{"formula": "gas-phase dissociative electron attachment e⁻ + Cu(CNMe) → Cu⁻ + CNMe", "case": "CNMe: methyl isocyanide", "xc": "B2GP-PLYP-D3(BJ)//ωB97X-D3(BJ)", "remark": "not checked against measurements", "0 K thermochemical threshold energy [eV]": -0.28}